Compound  Space group  Method  Result
orthorhombic TaAsTe  Immm  r²SCAN  shear modulus μ 59 GPa; elastic modulus 150 GPa
monoclinic NbMo2O6  Pc  r2SCAN+U  maximum altermagnetic spin splitting 0.17 eV; avg. altermagnetic splitting ΔE_avg 0.033 eV; energy gain of the most stable altermagnetic configuration over the lowest non-altermagnetic one 6.0 meV per magnetic atom
monoclinic CuHg3AlO5  P2_1  r2SCAN+rVV10  cell volume per atom 14 Å^3/atom
rhombohedral Sr3As4O12Br2  R-3  r2SCAN+rVV10  cell volume per atom 15 Å^3/atom
orthorhombic SrCoMnN2  Pmmn  r²SCAN  ρ 5.87 g cm⁻³; energy above the lowest-energy combination of other phases 97 meV/atom; cohesive energy 4.44 eV per atom; total DOS at the Fermi energy 0.38 per eV per atom
monoclinic Ni3IrO5  Pm  r2SCAN+U  maximum local magnetic moment 1.65 Bohr magnetons; saturation magnetic polarisation Js 0.02 T; absolute DOS spin polarization at EF 11 %; lowest energy among non-FM spin configurations, referenced to FM -99 meV per magnetic atom
monoclinic Cs2Au2CdBi2  C2/m  HSE  theoretical band gap Eg 1.6 eV
Sc2MgFeRh2  P-3m1  r²SCAN  cell volume per atom 16 Å^3/atom